Computed values

Hf9HgSn2 in P4/mmm, substrate: MgO(001) | DFT-r2SCAN | in-plane strain for the best simple epitaxial match to (001)-oriented MgO: 4.5 % | misfit strain for the best symmetry-preserving match to MgO(001): 4.5 % | epitaxial strain on MgO(001) (best simple symmetry-preserving lattice match): 4.5 % | minimum matching area on MgO(001) within 2% lattice mismatch: 80 Å² | strain energy on MgO(001): 35.5 meV per atom